Simulation summary

r2SCAN-D4//ωB97X-D3(BJ) gives dissociative electron capture by gaseous ReS3 to give ReS2⁻ and atomic sulfur (remark: not checked against measurements) a thermochemical threshold at 0 K of 2.84 eV.
B2GP-PLYP-D3(BJ)//ωB97X-D3(BJ) predicts that dissociative electron capture by gaseous PdO(OH) to give Pd(OH)⁻ and atomic oxygen (remark: not checked against measurements) has a thermochemical threshold at 0 K of 1.00 eV.
PBE0-D3(BJ)//ωB97X-D3(BJ) gives gas-phase dissociative attachment (e + Ir(CO) → CO + Ir⁻) (remark: not checked against measurements) a thermochemical threshold at 0 K of 1.41 eV.
B2GP-PLYP-D3(BJ)//ωB97X-D3(BJ) gives the gas-phase dissociative electron attachment e⁻ + TaF5(PMe3) → TaF4(PMe3)⁻ (as loosely held pieces) + F (remark: not checked against measurements) a thermochemical threshold at 0 K of 5.20 eV.
r2SCAN-D4//ωB97X-D3(BJ) predicts that the dissociative (e,2e) reaction of gas-phase VBr2 leading to neutral VBr and the Br⁺ ion (remark: not checked against measurements) has a thermochemical threshold at 0 K of 15.94 eV.
ωB97M-V//ωB97X-D3(BJ) gives the production of O2CH⁻ plus BCl2 by dissociative attachment of a free electron to vapor-phase BCl2(O2CH) (remark: not checked against measurements) a thermochemical threshold at 0 K of 2.21 eV.
B2GP-PLYP-D3(BJ)//ωB97X-D3(BJ) gives the gas-phase dissociative ionization e⁻ + GeF4(py) → GeF3(py) + F⁺ + 2 e⁻ (py: pyridine) (remark: not checked against measurements) a thermochemical threshold at 0 K of 22.78 eV.
r2SCAN-D4//ωB97X-D3(BJ) gives the gas-phase dissociative ionization e⁻ + SiF3(Me-amd) → SiF2(Me-amd) + F⁺ + 2 e⁻ (Me-amd: N,N'-dimethylacetamidinato) (remark: not checked against measurements) a thermochemical threshold at 0 K of 24.27 eV.
CCSD(T)//ωB97X-D3(BJ) predicts that the gas-phase dissociative ionization e⁻ + SiI(OMe)2 → SiI(OMe) + OCH3⁺ (rearranged) + 2 e⁻ (remark: not checked against measurements) has a thermochemical threshold at 0 K of 10.10 eV.
CCSD(T)//ωB97X-D3(BJ) predicts that Al⁻ production from gas-phase AlCl by electron attachment with Cl atom loss (remark: not checked against measurements) has a thermochemical threshold at 0 K of 4.74 eV.
B2GP-PLYP-D3(BJ)//ωB97X-D3(BJ) gives the gas-phase dissociative electron attachment e⁻ + ClO3F → ClO3 + F⁻ (remark: not checked against measurements) a thermochemical threshold at 0 K of -0.77 eV.
PBE0-D3(BJ)//ωB97X-D3(BJ) gives the gas-phase dissociative electron attachment e⁻ + AlMe2F → AlMe2⁻ + F (remark: not checked against measurements) a thermochemical threshold at 0 K of 5.88 eV.
CCSD(T)//ωB97X-D3(BJ) predicts that the gas-phase dissociative electron attachment e⁻ + InHMe → InH + CH3⁻ (remark: not checked against measurements) has a thermochemical threshold at 0 K of 1.00 eV.
PBE0-D3(BJ)//ωB97X-D3(BJ) predicts that dissociative electron attachment to gas-phase SiOF(OH) yielding O⁻ and SiF(OH) (remark: not checked against measurements) has a thermochemical threshold at 0 K of 3.99 eV.
PBE0-D3(BJ)//ωB97X-D3(BJ) predicts that the gas-phase dissociative ionization e⁻ + HfCl(OMe) → Hf(OMe)⁺ + Cl + 2 e⁻ (remark: not checked against measurements; the spin-orbit correction may lower a closed shell slightly too much) has a thermochemical threshold at 0 K of 11.25 eV.
PBE0-D3(BJ)//ωB97X-D3(BJ) gives the gas-phase dissociative ionization e⁻ + C2HCl3 → CCl2CH⁺ (rearranged) + Cl + 2 e⁻ (parent molecule: trichloroethylene) a thermochemical threshold at 0 K of 12.48 eV.
r2SCAN-D4//ωB97X-D3(BJ) predicts that e + WFCl2 → Cl + WFCl+ + 2e (dissociative ionization, gas phase) (remark: not checked against measurements) has a thermochemical threshold at 0 K of 12.52 eV.
r2SCAN-D4//ωB97X-D3(BJ) gives the gas-phase dissociative electron attachment e⁻ + GaMe2(AsH3) → GaMe2⁻ + AsH3 (remark: not checked against measurements) a thermochemical threshold at 0 K of -0.61 eV.
PBE0-D3(BJ)//ωB97X-D3(BJ) predicts that the polar dissociation of an isolated Nb(NH2)5 molecule to Nb(NH2)4⁺ and NH2⁻ by electron impact (remark: not checked against measurements) has a thermochemical threshold at 0 K of 7.72 eV.
B2GP-PLYP-D3(BJ)//ωB97X-D3(BJ) predicts that the production of OH⁻ plus ZnCl by dissociative attachment of a free electron to vapor-phase ZnCl(OH) (remark: not checked against measurements) has a thermochemical threshold at 0 K of 2.37 eV.
PBE0-D3(BJ)//ωB97X-D3(BJ) gives the gas-phase dissociative ionization e⁻ + CuHF → CuF + H⁺ + 2 e⁻ (remark: not checked against measurements) a thermochemical threshold at 0 K of 15.57 eV.
r2SCAN-D4//ωB97X-D3(BJ) gives the gas-phase dissociative ionization e⁻ + CH3 → CH2⁺ + H + 2 e⁻ (remark: not checked against measurements) a thermochemical threshold at 0 K of 15.22 eV.
r2SCAN-D4//ωB97X-D3(BJ) predicts that the electron-induced cleavage of a free Ir(CO)2(NO) molecule into neutral Ir(CO)(NO), the CO⁺ fragment ion and 2 outgoing electrons (remark: not checked against measurements) has a thermochemical threshold at 0 K of 15.66 eV.
CCSD(T)//ωB97X-D3(BJ) predicts that the gas-phase dissociative electron attachment e⁻ + BH2Ph → BH2 + Ph⁻ (remark: not checked against measurements) has a thermochemical threshold at 0 K of 4.01 eV.